DFT results

An N atom (in C2H6N; bonded to 2 C, and to Ge of the surface) of reacted Ta(NMe2)5 (split into C8H24N4Ta (on Ge) and C2H6N (on Ge)) on bare Ge(100), with buckled dimers (p(2×2)) (coverage 0.78 per nm²) was studied in HSE06 ΔSCF on r2SCAN+rVV10 geometries (remark: not checked against measurements; other products may be lower), where its nitrogen 1s core-level binding-energy shift relative to N bonded to 2 C and Ta in gaseous Ta[N(CH3)2]5, mean of 5 atoms of this kind equals -0.46 eV. Within PBEsol ΔSCF on r2SCAN+rVV10 geometries, an N atom (in C12H29N3Ta; bonded to C and Ta) of the adsorbed product of the step O-H* + Ta(NtBu)(NEt2)3 → O-Ta(NtBu)(NEt2)2* + HNEt2 on hydroxylated monoclinic HfO2(001) surface (7.6 bridging OH/nm²) (adsorbate coverage of 0.95 per nm²) (remark: not checked against measurements; the product may have lower forms) is found to have a core-level N 1s binding-energy shift (relative to N bonded to C and Ta in gaseous Ta(NtBu)(NEt2)3) of -0.18 eV. Within RPBE ΔSCF on r2SCAN+rVV10 geometries, an N atom (in a molecule with no bond to the surface; bonded to 2 C and Si) of intact adsorbed SiMe3(NMe2) on Ru(0001) surface with a monolayer of hydrogen adsorbed at fcc hollow sites (adsorbate coverage of 0.99 per nm²) (remark: not checked against measurements; the hole is probably overscreened in this small cell) is found to have a core-level N 1s binding-energy shift (relative to N bonded to 2 C and Si in gaseous SiMe3(NMe2), after adding the adsorbate-free surface's work function) of -0.95 eV. An N atom (in a molecule with no bond to the surface; bonded to 2 H and C; accepting an H bond from N, donating 2 H bonds to N) of intact adsorbed aniline on NH2/NH-terminated a-Si3N4 (4.3 NH2 nm⁻², 4.3 NH nm⁻²) (adsorbate coverage of 0.86 per nm²) was studied in HSE06 ΔSCF on r2SCAN+rVV10 geometries (remark: not checked against measurements; one small patch, and a learned potential made the glass; the surface is metastable, as it has a lower form), where its N 1s CLS vs. N bonded to 2 H and C in gaseous benzenamine equals -2.43 eV. An N atom (bonded to 2 C and Hf; one of 4 alike) of intact adsorbed Hf(NEtMe)4 on Si(100)-(2×1) slab with one OH at the same end of every dimer in a row and one H at the opposite end (adsorbate coverage of 0.42 per nm²) was studied in HSE06 ΔSCF on r2SCAN+rVV10 geometries (remark: not checked against measurements; the surface is metastable, as it has a lower form; at best metastable, as a reacted form is lower), where its XPS chemical shift of N 1s referenced to N bonded to 2 C and one Hf in TEMAHf vapor equals -0.44 eV. Within PBEsol ΔSCF on HSE06 geometries, an N atom (bonded to 2 Al at 1.83 to 1.84 Å and 2 Ga at 1.91 to 2.20 Å; 2.5 Å from the defect's centre; 1.5 Å into the Al0.25Ga0.75N from the interface at the N face (000-1) of Al0.25Ga0.75N) at an N vacancy (charge -1; 3.3 Å into the Al0.25Ga0.75N from the interface at the N face (000-1) of Al0.25Ga0.75N) in a stack of Si3N4 on polar Al0.25Ga0.75N surfaces (remark: atoms' shifts narrowly missed their lab check; one small model of the interface) is found to have an EB(N 1s, with defect) − EB(N 1s, same atom without defect) of -1.76 eV, an initial-state part of the defect-induced N 1s BE shift (same atom, with vs. without the defect) of -1.70 eV and a core-hole screening contribution to the N 1s shift with respect to the same atom in the absence of the defect of -0.06 eV. An N atom (in C6H18N3Si; bonded to 2 C and Si) of reacted SiH(NMe2)3 (split into C6H18N3Si (on Pt) and H (on Pt)) on bare Pt(111) (coverage 0.94 per nm²) was studied in r2SCAN ΔSCF on r2SCAN+rVV10 geometries (remark: not checked against measurements; other products may be lower; the hole is probably overscreened in this small cell), where its EB(N 1s) + Φ(adsorbate-free surface) − EB(N 1s, N bonded to 2 C and Si in gas-phase SiH(NMe2)3) equals 0.44 eV and its final-state (screening) part of the N 1s shift (relative to N bonded to 2 C and Si in gaseous SiH(NMe2)3, after adding the adsorbate-free surface's work function) equals -1.80 eV. Within r2SCAN ΔSCF, Cd on Ga's site next to interstitial H in wurtzite GaN in P63mc (charge 0, atom: N with 3 Ga at 1.90 to 1.91 Å and 1 Cd at 2.16 Å, 2.2 Å from the defect) (remark: such values missed their lab check) is found to have an EB(N 1s) − EB(N 1s, perfect crystal) of -0.54 eV, a N 1s initial-state CLS vs. defect-free bulk of -0.49 eV and a screening contribution to the N 1s binding-energy shift with respect to the pristine crystal of -0.05 eV.